Task: estimate the PBEsol result for Li2VO2F (lithium vanadium oxyfluoride) [C2/m].
Answer: volume 8.2 Å³/atom